DFT results

Q: What does PBEsol give for willemite-II Si3N4 (space group I-43d)?
A: The static dielectric constant ε_0 is 9.6.
Measurements on Si3N4 (phase not stated) find a static permittivity of 7 (microwave).

Task: estimate the PBE result for tetragonal Cu2AlGaS4 (space group I-4) ((001) in-plane biaxial strain of -2%) (remark: doubtful).
Answer: static dielectric constant ε_0 9.9

Task: estimate the PBE result for 4H-zinc(II) sulfide ((0001) in-plane biaxial strain of +2.4%).
Answer: static dielectric constant ε_0 9.9
Measurements on unstrained ZnS (sphalerite, F-43m) find a static permittivity of 8.3 (mineral).

Task: estimate the PBEsol result for perovskite barium metastannate (relaxed from R3m) (remark: doubtful).
Answer: static dielectric constant ε_0 21.3
In the lab, BaSnO3 (Pm-3m) shows a static permittivity of 18 (perovskite, 298 K).